[r2SCAN on HSE06 geometries] monoclinic HfO2 in P2_1/c, Os on the Hf site, charge -1, spin 1/2, about C1 symmetry, nucleus: O with 1 Os at 2.01 Å and 2 Hf at 2.01 to 2.12 Å, 2.01 Å from the atom with the most spin (remark: in a test radical the isotropic part was over 25% off the all-electron value): isotropic ¹⁷O hyperfine coupling a = -4.62 MHz, axial ¹⁷O hyperfine coupling b (A∥ = a + 2b) = -5.93 MHz